{"formula": "wurtzite ZnO", "sg": "P63mc", "case": "sulfur-for-oxygen substitution neighboring a zinc vacancy (S_{O}–V_{Zn}), charge +1, spin 1/2, about C1 symmetry, nucleus: Zn with 4 O at 1.94 to 1.98 Å, 3.57 Å from the atom with the most spin", "xc": "r2SCAN on HSE06 geometries", "Voronoi spin population of the atom [electrons]": 0.008}
{"formula": "gas-phase protolysis WH2Cp2 + CH3C(O)OH → WH2(CH3C(O)O)Cp + CpH", "xc": "PW6B95-D3(BJ)//ωB97X-D3(BJ)", "remark": "the same calculation in ωB97M-V missed its lab check on activation energies; the saddle lies below the separated products", "enthalpy barrier at 298 K with respect to the free reactants on the singlet potential energy surface [kJ/mol]": 138.0}
{"formula": "germanium (111) surface, fully chlorine-terminated with one Cl per top Ge atom, after adsorbing 1.6 Cl per nm²", "case": "1.25 nm² cell", "xc": "r2SCAN+rVV10", "remark": "a rebuilt layer, which a real surface needn't reach; this method missed its lab check on level shifts", "vacuum potential energy step change from the unmodified surface, relative to the deep-slab potential [eV]": 0.16}
{"formula": "surface-fluorinated monoclinic ZrO2(-111) (F coverage: 18.0 atoms/nm²)", "case": "ligand transfer F* + Ga(CH3)3 → CH3* + GaF(CH3)2, which hands CH3 to a top Zr atom (originally bonded to 5 F and 3 O), 1.33 nm² cell", "xc": "rev-vdW-DF2//r2SCAN+rVV10", "remark": "r2SCAN+rVV10 missed its lab check on barriers; a lower path may exist; a more strongly bound state lies off this path; the starting site has a lower form; the surface is metastable, as it has a lower form", "effective barrier including desorption, defined as the largest rise from any state to a later state [eV]": 1.35}
{"formula": "*CH2C(O)CHC(O)O + *O → *CHC(O)CHC(O)O + *OH on Rh(100)", "xc": "optB88-vdW//rev-vdW-DF2", "remark": "the same calculation in rev-vdW-DF2 missed its lab check", "activation barrier from reactants adsorbed at infinite separation [eV]": 1.38}
{"formula": "HF attack on Ge(OH)3-OH in water with cleavage of the Ge-O bond", "case": "3 further explicit waters, etchant at 1 mol/L, associative path", "xc": "ωB97M-V/SMD//B3LYP-D4", "remark": "this method missed its lab check", "Gibbs free energy of association of the separated reactants into the reactant complex at 25 °C [kJ/mol]": 17.4, "Gibbs energy ΔG of the 2nd intermediate (addition complex) relative to the infinitely separated reactants at 25 °C [kJ/mol]": 1.1, "ΔG(separated reactants → product complex) at 25 °C [kJ/mol]": 8.4}
{"formula": "α-Al2O3(0001) (hydroxylated, bridging OH: 15.3 nm⁻²)", "case": "band of the umbrella of CH3 bonded to Al (2 modes per cell) at the reacting site after the step O-SiMe3* + AlMe3 → O-AlMe2* + SiMe4 (earlier: SiMe3(NMe2) binds at O-H and loses NMe2 as HNMe2), 1.4 nm² cell", "xc": "rev-vdW-DF2", "remark": "not checked against measurements; the product may have lower forms", "IIR per cell (E ⊥ surface) [km/mol]": 31}
{"formula": "amorphous indium gallium oxide with an atomic In:Ga ratio of 3:1", "case": "O atom (bonded to 2 In and 1 Ga; 2.85 Å from the defect) at an O vacancy (charge 0; the missing O was bonded to 2 In and 1 Ga; nearest metals In at 1.9 Å, In at 2.1 Å, Ga at 2.1 Å, In at 3.4 Å and In at 3.5 Å)", "xc": "DFT (r2SCAN)", "remark": "not checked against measurements; a learned potential made the glass; it may ionize in a larger cell; with the core hole its sign may differ", "initial-state chemical shift of the O 1s binding energy from its mean in the defect-free film [eV]": -0.10, "initial-state O 1s core-level binding energy shift relative to the same atom in the defect-free structure [eV]": 0.09}